{"formula": "Ge in place of one Al atom in the top plane of the Al/Rh-terminated RhAl(110) surface", "xc": "rev-vdW-DF2", "z(Ge) − z(top atoms of clean surface) [Å]": 0.20, "off-center displacement of Ge [Å]": 0.20, "distance from the germanium atom to its nearest rhodium neighbor [Å]": 2.58, "distance from the germanium atom to its nearest aluminum neighbor [Å]": 3.00, "Bader net atomic charge Q(Ge) [e]": 0.21, "maximum host-atom displacement [Å]": 0.04}